First-principles data

Al in place of Zr at the 180° domain wall on (010) in polar orthorhombic (Pca21) ZrO2, with the tetragonal pattern reversed and the polar layers in register, which is locally Pbca, charge -1, defect at (0, 0, 0) of the non-polar parent's cell, one defect per 54 Å² of wall, wall moving with oxygen crossing the cation plane
functional: PBEsol on r2SCAN+rVV10 geometries
remark: not checked against measurements; uncorrected for its images' field, which can attract the wall
barrier to the wall stepping through the defect in the more favourable direction: 0.504 eV
energy barrier for the domain wall to step through the defect in the harder direction: 0.700 eV
overall barrier to wall passage through the defect, lower-barrier direction: 0.839 eV
overall DW propagation barrier across the defect site (harder direction): 0.857 eV